Simulation summary

formula & symmetry & case & method & remark & result \\
\hline
H-covered AlN(000-1) & - & reaction H* → H(g) (desorption of a radical) at a surface N atom, H on three top atoms in four, 1.00 nm² cell & r²SCAN+rVV10 & - & H–N bond length before bond breaking 1.02 Å \\
vacancy on the Si site near the interface of SiO₂ on the polar faces of 4H-polytype SiC, model 3 & - & 5.8 Å into the 4H-SiC from interface 1, the Si face, (0001), of 4H-SiC against SiO2, at a site bonded to 4 C & TASK & one site in one model; the same calculation in HSE06 missed its lab check & effective correlation energy U_eff at charge state -2 0.48 eV; effective correlation energy U_eff at charge state -3 0.50 eV \\
hexagonal La2O3 & P-3m1 & Ge on La's site next to a vacancy of La, charge -1, spin 1/2, about C1 symmetry, nucleus: La with 7 O at 2.34 to 2.71 Å, 2.71 Å from the atom with the most spin & hybrid DFT (HSE06) & this charge is never the stable one & atomic spin population (Voronoi partitioning) -0.006 electrons; p-orbital spin population in the atom's PAW sphere -0.001 electrons; d contribution to the site's PAW-sphere spin magnetisation -0.003 electrons; atomic f spin population ρf (PAW sphere) -0.001 electrons \\
amorphous 3:2:1 indium-gallium-zinc oxide & - & Ga atom (bonded to 4 O; to 5 O without the defect; 3.04 Å from the defect) at interstitial H (charge +1; as a hydroxyl; nearest metals Ga at 2.3 Å, Zn at 2.5 Å, Ga at 2.7 Å, In at 2.7 Å and Ga at 3.0 Å) & LAK on r²SCAN geometries & such values missed their lab check; a learned potential made the glass; the sign means little, as η is near 1 & quadrupole interaction constant C_Q of the ⁷¹Ga nucleus -16.3 MHz \\
Si vacancy with added 3 H near the interface of pseudomorphic Si0.75Ge0.25 on Si(001) & - & 3.4 Å into the Si0.75Ge0.25 from interface 1 & hybrid DFT (HSE06) & one site in one model; this method missed its lab check & ε(+1/0) − E_VBM, Si₀.₇₅Ge₀.₂₅ 0.05 eV; ε(0/-1) − E_VBM, Si₀.₇₅Ge₀.₂₅ 0.66 eV \\
Si–O bond cleavage in Si(OH)₂F-OSiH₃ (a cluster model of SiO₂) by H₃PO₄ in aqueous solution & - & 1 further explicit water, etchant at 1 mol/L, associative path & PBE0-D3(BJ)/SMD//B3LYP-D4 & this method missed its lab check & activation free energy at 25 °C (largest rise from the reactants or any earlier minimum) 55.4 kJ/mol; log10 of the reaction rate per bond in 1/s from the Eyring equation at 25 °C with 1 M etchant 3.1 \\
fluorinated α-Al₂O₃(0001) with 15.3 F/nm² & - & ligand transfer F* + TiCl4 → Cl* + TiFCl3, which hands Cl to a top Al atom (originally bonded to 3 O and 3 F; already with 2 Cl in place of as many F), 1.37 nm² cell & r²SCAN+rVV10 & not checked against measurements; a surface atom is also pulled from its site; the product has a lower form & reaction energy from the separated reactants to the separated products 2.33 eV; E_des of the gaseous product 1.35 eV \\
Ru(acac)2(CO)₂* → Ru(acac)2(CO)* + CO* step on ruthenium (101̄5) bearing 10.6 adsorbed B atoms per nm² & - & 1.69 nm² cell, acac: acetylacetonate & harmonic transition-state theory on RPBE//rev-vdW-DF2 & the surface itself rearranges; the search may have missed a lower arrangement of the layer; DFT didn't follow the whole path; may be too fast, as any rise to the separated fragments isn't counted & log10(kf/s⁻¹) at 200 °C 5.8; log10(kf/s⁻¹) at 300 °C 7.2; log10(kf/s⁻¹) at 400 °C 8.1; log10 of the reactive sticking coefficient at 300 °C -14.1 \\